Simulation summary

rhombohedral zinc indium gallium oxide (ZnInGaO₄) [#160], Ti at the Zn position, ordered model, q = +2, n_def = 1×10²⁰ cm⁻³, T = 300 K, BTE-RTA without phonon-carrier scattering
functional: r²SCAN + T-matrix and Boltzmann transport
remark: this method missed its lab check on dopants that give free carriers; the defect's scattering is probably a little low; the real, disordered material conducts heat much less well
phonon MFP Λ at κ_cum/κL = 50%: 200 nm